Crystal	Symmetry	Functional	Result
TlAuCl4	C2/c	r²SCAN with spin-orbit coupling	spin splitting at the valence edge in r2SCAN 0.000 meV; Rashba coefficient of the valence edge in r2SCAN 0.00 eV Å; spin splitting at the conduction edge in r2SCAN 0.000 meV; Rashba coefficient of the conduction edge in r2SCAN 0.00 eV Å; valley splitting of the valence edge in r2SCAN 0.000 meV
BiSeI	Pnma, orthorhombic	r²SCAN with spin-orbit coupling	spin splitting at the valence edge in r2SCAN 0.000 meV; Rashba coefficient of the valence edge in r2SCAN 0.00 eV Å; spin splitting at the conduction edge in r2SCAN 0.000 meV; Rashba coefficient of the conduction edge in r2SCAN 0.00 eV Å; valley splitting of the valence edge in r2SCAN 0.000 meV
Cs$_{2}$KBiBr$_{6}$	I4/m, tetragonal	r²SCAN with spin-orbit coupling	spin splitting at the valence edge in r2SCAN 0.000 meV; Rashba coefficient of the valence edge in r2SCAN 0.00 eV Å; spin splitting at the conduction edge in r2SCAN 0.000 meV; Rashba coefficient of the conduction edge in r2SCAN 0.00 eV Å; valley splitting of the valence edge in r2SCAN 0.000 meV
CsLa$_{2}$I$_{5}$	I4/mcm, tetragonal	r²SCAN with spin-orbit coupling	spin splitting at the valence edge in r2SCAN 0.000 meV; Rashba coefficient of the valence edge in r2SCAN 0.00 eV Å; spin splitting at the conduction edge in r2SCAN 0.000 meV; Rashba coefficient of the conduction edge in r2SCAN 0.00 eV Å; valley splitting of the valence edge in r2SCAN 0.000 meV
SrAlPbH	P3m1, trigonal	r²SCAN with spin-orbit coupling	spin splitting at the valence edge in r2SCAN 0.000 meV; Rashba coefficient of the valence edge in r2SCAN 0.04 eV Å; spin splitting at the conduction edge in r2SCAN 10 meV; valley splitting of the valence edge in r2SCAN 0.000 meV
KIOF$_{4}$	P1, triclinic	r²SCAN with spin-orbit coupling	spin splitting at the valence edge in r2SCAN 26 meV; spin splitting at the conduction edge in r2SCAN 177 meV; valley splitting of the valence edge in r2SCAN 26 meV
Cs3LiSn4	Cmcm	r²SCAN with spin-orbit coupling	spin splitting at the valence edge in r2SCAN 0.000 meV; Rashba coefficient of the valence edge in r2SCAN 0.00 eV Å; spin splitting at the conduction edge in r2SCAN 0.000 meV; Rashba coefficient of the conduction edge in r2SCAN 0.00 eV Å; valley splitting of the valence edge in r2SCAN 0.000 meV
Cs$_{2}$HgPb	Cmcm, orthorhombic	r²SCAN with spin-orbit coupling	spin splitting at the valence edge in r2SCAN 0.000 meV; Rashba coefficient of the valence edge in r2SCAN 0.00 eV Å; spin splitting at the conduction edge in r2SCAN 0.000 meV; Rashba coefficient of the conduction edge in r2SCAN 0.00 eV Å; valley splitting of the valence edge in r2SCAN 0.000 meV
Tl3BiSe3	R3m	r²SCAN with spin-orbit coupling	spin splitting at the valence edge in r2SCAN 42 meV; Rashba coefficient of the valence edge in r2SCAN 0.57 eV Å; spin splitting at the conduction edge in r2SCAN 36 meV; Rashba coefficient of the conduction edge in r2SCAN 0.68 eV Å; share of the conduction edge's spins on one axis in r2SCAN 50 %
LuBi(BO$_{3}$)$_{2}$	P2$_{1}$, monoclinic	r²SCAN with spin-orbit coupling	spin splitting at the valence edge in r2SCAN 20 meV; spin splitting at the conduction edge in r2SCAN 348 meV; valley splitting of the valence edge in r2SCAN 20 meV
Cs$_{2}$Li$_{2}$HfTe$_{4}$	C222, orthorhombic	r²SCAN with spin-orbit coupling	spin splitting at the valence edge in r2SCAN 2 meV; Rashba coefficient of the valence edge in r2SCAN 0.11 eV Å; share of the valence edge's spins on one axis in r2SCAN 84 %; overall share of the valence edge's spins on one axis in r2SCAN 83 %; spin splitting at the conduction edge in r2SCAN 3 meV
NaAgBi$_{2}$Te$_{4}$	Imma, orthorhombic	r²SCAN with spin-orbit coupling	spin splitting at the valence edge in r2SCAN 0.000 meV; Rashba coefficient of the valence edge in r2SCAN 0.00 eV Å; spin splitting at the conduction edge in r2SCAN 0.000 meV; Rashba coefficient of the conduction edge in r2SCAN 0.00 eV Å; valley splitting of the valence edge in r2SCAN 0.000 meV
double perovskite Cs$_{2}$AgAsCl$_{6}$	-	r²SCAN with spin-orbit coupling	spin splitting at the valence edge in r2SCAN 0.000 meV; Rashba coefficient of the valence edge in r2SCAN 0.00 eV Å; spin splitting at the conduction edge in r2SCAN 0.000 meV; Rashba coefficient of the conduction edge in r2SCAN 0.00 eV Å; valley splitting of the valence edge in r2SCAN 0.000 meV
Tl$_{2}$PdCl$_{4}$	P4/mmm, tetragonal	r²SCAN with spin-orbit coupling	spin splitting at the valence edge in r2SCAN 0.000 meV; Rashba coefficient of the valence edge in r2SCAN 0.00 eV Å; spin splitting at the conduction edge in r2SCAN 0.000 meV; Rashba coefficient of the conduction edge in r2SCAN 0.00 eV Å; valley splitting of the valence edge in r2SCAN 0.000 meV
BiAsO$_{4}$	I4$_{1}$/a, tetragonal	r²SCAN with spin-orbit coupling	spin splitting at the valence edge in r2SCAN 0.000 meV; Rashba coefficient of the valence edge in r2SCAN 0.00 eV Å; spin splitting at the conduction edge in r2SCAN 0.000 meV; Rashba coefficient of the conduction edge in r2SCAN 0.00 eV Å; valley splitting of the valence edge in r2SCAN 0.000 meV
Pb$_{2}$PtI$_{6}$	P2$_{1}$/c, monoclinic	r²SCAN with spin-orbit coupling	spin splitting at the valence edge in r2SCAN 0.000 meV; Rashba coefficient of the valence edge in r2SCAN 0.00 eV Å; spin splitting at the conduction edge in r2SCAN 0.000 meV; Rashba coefficient of the conduction edge in r2SCAN 0.00 eV Å; valley splitting of the valence edge in r2SCAN 0.000 meV